At the r2SCAN level, sodium hopping between interstitial positions in hexagonal molybdenum phosphide (MoP) [P-6m2] shows a Bader charge on Na at the saddle point of 0.68 e, a μ(Na) at the transition state of 0 μ_B, a defect relaxation volume in the saddle-point configuration of 17.8 Å3, a shortest Na-P interatomic distance at the saddle point of 2.25 Å and a shortest Na-Mo interatomic distance at the saddle point of 2.45 Å. According to r2SCAN, Na_Al in cubic AlIr [Pm-3m] has a Bader charge on Na of 0.75 e, a local magnetic moment on Na of 0 μ_B, a V_rel of 1.7 Å3, a minimum Na-Ir distance of 2.67 Å and a minimum Na-Al distance of 2.96 Å.